First-principles data

We ran HSE06 on a F-on-O substitution next to an In-on-Sn substitution in rutile O2Sn in P4_2/mnm, No. 136 (energetically preferred configuration in each charge state) (remark: not checked against measurements) and found that its relaxation volume for q = +1, E_F at the VBM is 5.8 Å^3 and its trace of the relaxation volume tensor for q = +1, E_F at the CBM is 14.6 Å^3.
We ran r2SCAN on an O atom (bonded to 1 In and 2 Ga; 3.02 Å from the defect) at interstitial H (charge -1; as H on metal; nearest metals Ga at 1.6 Å, In at 2.1 Å, Zn at 2.9 Å, Zn at 3.4 Å and Zn at 3.4 Å) in amorphous In-Ga-Zn-O (In:Ga:Zn = 1:2:1) (remark: such values missed their lab check; a learned potential made the glass; usually not the lowest form at this charge; includes a lasting rearrangement of the glass) and found that its C_Q (e²qQ/h) of ¹⁷O is 3.67 MHz and its η (EFG) is 0.74.
When a near-interface Si dangling bond with two O and one Si back-bonds at SiO2 on Si(001) (model 2) (0.9 Å into the amorphous SiO2 from interface 1, total charge +1, reaction: Si-F → bare Si + F in a nearby bond) is calculated with HSE06 (remark: one path at one site in one model; the bonds that change differ from those named; not checked against measurements), the E_fin relative to the neutral passivated site and a separate hole at the Si VBM is 0.87 eV.
When a single magnesium atom on the (100) face of palladium is calculated with transition-state theory on PBEsol (remark: the same calculation in r2SCAN+rVV10 missed its lab check on barriers), the surface-diffusion hop rate per path, lowest-barrier direction, 25 °C is 72 s⁻¹, the surface-diffusion hop rate per path, lowest-barrier direction, 100 °C is 11000 s⁻¹, the surface-diffusion hop rate per path, lowest-barrier direction, 250 °C is 3.4e+06 s⁻¹ and the surface-diffusion hop rate per path, lowest-barrier direction, 400 °C is 8.1e+07 s⁻¹.
We ran HSE06 on a N-on-O substitution in rhombohedral AlLaO3 (N↑ − N↓ equivalent to 0 μB at q = +3 and 1 μB at q = +2, higher-lying local minimum at q = +3) (remark: one charge is never the lowest (negative U)) and found that its mass-weighted atomic displacement between the relaxed +3 and +2 charge states is 8.28 amu^½ Å and its max. atomic displacement, +3/+2 is 1.16 Å.
When the gas-phase ion-pair formation e⁻ + Si(OMe)3(Me-amd) → Si(OMe)2(Me-amd)⁺ + OCH3⁻ + e⁻ (Me-amd: N,N'-dimethylacetamidinato) is calculated with PBE0-D3(BJ)//ωB97X-D3(BJ) (remark: not checked against measurements), the thermodynamic threshold energy at 0 K is 7.37 eV.
When a bilayer of GaSe-type GaInSe2 (Se-In-Ga-Se from the bottom) on GaSe-type GaInSe2 (Se-Ga-In-Se from the bottom) in AbbA BaaB stacking (sites lettered from the bottom, anions in capitals) is calculated with LDA (remark: not checked against measurements), the distance from the top atomic plane of the lower layer to the bottom atomic plane of the upper layer is 2.992 Å, the wavenumber of the rigid-layer shear mode is 12.5 cm⁻¹ and the rigid-layer LBM frequency is 25.9 cm⁻¹.
We ran TASK on H interstitial near the interfaces of HfO2 on SiO2 on Si(001) (4.8 Angstrom into the amorphous HfO2 layer from interface 2, the first SiO2–HfO2 interface, bonded to 1 O at charge +1, to 3 Hf at charge -1) (remark: one site in one model; one charge is only metastable; the same calculation in HSE06 missed its lab check) and found that its +1/-1 CTL with respect to the VBM of Si is -0.21 eV.
We ran PBEsol on Sc,V-codoped polar orthorhombic Hf0.5Zr0.5O2 (Pca2₁) with 9.38% Sc and 9.38% V on the cation sites (zero external stress, random alloy modelled by one Hf13Zr13Sc3V3O64 SQS) (remark: not checked against measurements) and found that its tr(ε_∞)/3 is 5.66.
When a Nb-on-Ga substitution in AsGa (net charge: +1, unpaired electrons: 1, free-carrier scattering omitted) is calculated with r2SCAN + T-matrix and Boltzmann transport (remark: this method missed its lab check on dopants that give free carriers; the defect's scattering is probably a little low; leaves out scattering by the defect's spin or reorientation; sensitive to a small gap between the defect's levels), the defect density required to reduce the lattice thermal conductivity by 10% at room temperature is 8.5e+18 cm⁻³ and the defect density required to reduce the lattice thermal conductivity by 50% at room temperature is 1.4e+20 cm⁻³.
When the reaction Mo(PF3)6* → Mo(PF3)5* + PF3* on Mo/N-terminated β-Mo2N(001) is calculated with optB88-vdW//rev-vdW-DF2 (remark: the same calculation in rev-vdW-DF2 missed its lab check; a lower path, on which other bonds change too, may exist; only an estimate, as no saddle converged; further bonds break past the saddle), the transition-state energy relative to the adsorbed reactant is 0.66 eV and the transition-state energy relative to the gas-phase reactant is -0.16 eV.
We ran DD-RSH-CAM on Cr in an interstitial position in 3R-InSe (remark: a lower state may be missing; less sure for a partly filled d or f shell; this method missed its lab check) and found that its E(2+/+) - E_VBM is 0.71 eV and its E_CBM - E(2+/+) is 0.74 eV.
When B on Si's site next to Ga on Si's site in 4H-SiC in P63mc (4H polytype, charge -1, spin 1/2, on the hexagonal site of Si and the hexagonal site of Si, about C1 symmetry, nucleus: Si with 4 C at 1.88 to 1.90 Å, 1.89 Å from the atom with the most spin) is calculated with DD-PBE0 on HSE06 geometries (remark: the isotropic part lacks core polarization), the A_iso(²⁹Si) is 18.1 MHz and the A_dip(²⁹Si) (A∥ = A_iso + 2A_dip) is 0.32 MHz.
We ran HSE06 on r2SCAN geometries on Ge (Fd-3m) with V on 3.12% of the Ge sites (1.4×10²¹ cm⁻³) (periodic array of neutral dopants, at the undoped r2SCAN lattice, no spin-orbit coupling, conduction band edge taken at L) (remark: not checked against measurements) and found that its doping-induced shift of the lowest level of the split valence band edge (majority spin) is -0.340 eV, its spectral weight of the lowest level of the split valence band edge (majority spin) is 74 %, its shift due to doping of the second-lowest majority-spin level arising from the splitting of the valence band maximum (VBM) is 1.327 eV, its VBM spectral weight in the second lowest of its split levels (majority spin) is 8 %, its change in energy on doping of the third-lowest level split from the valence band edge, majority spin is 1.902 eV and its spectral weight of the third-lowest VBM-derived level (majority spin) is 14 %.
We ran r2SCAN+rVV10 on antipolar orthorhombic (Pbca) HfO2 with Mg on 6.25% of the cation sites and compensating vacancies on 3.12% of the O sites (clamped to the polar phase's (111) plane at +2% biaxial strain, in its own lowest orientation, one quasi-random Hf30Mg2O62 cell) (remark: not checked against measurements) and found that its energy referenced to the polar Pca21 film is 1.1 meV per formula unit.
When an O atom (bonded to 4 In; 3.96 Å from the defect) at an O vacancy with one H 3.7 Å away (charge -1; as H on metal; the missing O was bonded to 4 In; the metals nearest to the vacant site are Ga at 1.7 Å, In at 1.7 Å, In at 1.8 Å, In at 3.2 Å and Zn at 3.6 Å) in amorphous In-Ga-Zn-O (In:Ga:Zn = 4:1:1) is calculated with r2SCAN (remark: such values missed their lab check; a learned potential made the glass; it may ionize in a larger cell; metals trap two of the electrons, and in HSE06 such forms are almost never as stable as charge +1), the C_Q (e²qQ/h) of ¹⁷O is 1.81 MHz and the η (EFG) is 0.41.